First-principles data

- M-type LuTaO4 (C2/c): HSE06+BSE (remark: doubtful) binding energy of the lowest direct exciton 0.812 eV, energy of the lowest bright exciton 5.301 eV, refractive index at 589 nm with excitons 2.187
- triclinic Ba₂HgPSb (P-1), point defect Vac_P (q = 0), 30-atom simulation cell, with respect to the elemental phases: r2SCAN+D4 defect formation energy 1.7 eV